Within TM, NiSbO2 in C2221 is found to have a near-Fermi-level density of states (DOS, window half-width ≈ 0.2 eV) of 0.145 states/eV per atom, a DOS spin polarization near E_F of -63.63 % and a largest local magnetic moment (spin contribution) of 0.961 μ_B.
the Au5Ag4Zn(101) surface in No. 123 (11.4 Å thick) was studied in HSE06 (remark: doubtful: it includes the strain energy of another functional's geometry), where its γ_surf equals 1.0 J m-2.